When a sheet of TiMo3S6Se2 (+2% biaxial strain in its plane) is calculated with PBE (remark: doubtful), the electron affinity (EA) is 5.80 eV.